Calculated properties

formula  symmetry  case  functional  result
HgNa2Cs2P2  R-3m, no. 166  -  r2SCAN+D3(BJ)  theoretical band gap 1.30 eV
RaAuSeF  P4/nmm  on the lattice of RaAuSF  PET-MAD-S 1.6 (machine-learned potential)  lowest optical phonon at the zone centre (negative if imaginary) -35.49 cm⁻¹